PBEsol gives BiLaCs2S4 in P2/m, monoclinic a min. optical phonon freq. at Γ (imag. as negative) of 32.16 cm⁻¹, a one-third of the trace of the high-frequency dielectric tensor of 6.180 and a directionally averaged long-wavelength refractive index of 2.486. PBEsol gives LiYTe2 in P3m1 a min. optical phonon freq. at Γ (imag. as negative) of 78.50 cm⁻¹, a one-third of the trace of the high-frequency dielectric tensor of 7.517 and a directionally averaged long-wavelength refractive index of 2.742. PET-OMat-S (machine-learned potential) gives NbW2VSi4 in Pmm2, orthorhombic (remark: doubtful: it relaxed to a cell whose proportions differ from the given one's by over 8%) a min. optical phonon freq. at Γ (imag. as negative) of 63.51 cm⁻¹. PBEsol gives Cu3Ti in Fm-3m, cubic a min. optical phonon freq. at Γ (imag. as negative) of 157.9 cm⁻¹. MACE-MPA-0 (machine-learned potential) gives Sn2Al3RuSc3 in P-62m, hexagonal a min. optical phonon freq. at Γ (imag. as negative) of 98.49 cm⁻¹. PBEsol predicts that PdHf4 in I4/mmm, tetragonal (keeping the Ti4Pd lattice) has a min. optical phonon freq. at Γ (imag. as negative) of 93.65 cm⁻¹. PET-OMAD-S (machine-learned potential) gives Al3ZnSc3Ge2 in P-62m, hexagonal a min. optical phonon freq. at Γ (imag. as negative) of 99.11 cm⁻¹. r2SCAN predicts that RbO2Cl in Cmcm, orthorhombic (under biaxial strain of -0.5% in the (001) plane) has a min. optical phonon freq. at Γ (imag. as negative) of 26.38 cm⁻¹, a one-third of the trace of the high-frequency dielectric tensor of 2.465 and a directionally averaged long-wavelength refractive index of 1.570. r2SCAN predicts that SnLa2CaN in P4/mmm, tetragonal has a min. optical phonon freq. at Γ (imag. as negative) of 85.54 cm⁻¹. r2SCAN+D3(BJ)-ATM gives zinc silicate-II (at a pressure of 6 GPa) a min. optical phonon freq. at Γ (imag. as negative) of 88.64 cm⁻¹, a one-third of the trace of the high-frequency dielectric tensor of 3.212, a directionally averaged long-wavelength refractive index of 1.792 and an optical anisotropy Δn (ne − no) of -0.020. Experiment gives Zn2SiO4 (phase not stated) at ambient pressure a size of the birefringence of 0.009 (at 589 nm, biaxial form). Experiment gives Zn2SiO4 (willemite, R-3) at ambient pressure a refractive index of 1.691 (at 589 nm). EAM (force field) gives AlAgNiZr in P-3m1, trigonal a min. optical phonon freq. at Γ (imag. as negative) of 75.13 cm⁻¹. MACE-MPA-0 (machine-learned potential) gives Zn4PbS2Se3 in R3m, rhombohedral a min. optical phonon freq. at Γ (imag. as negative) of 15.18 cm⁻¹.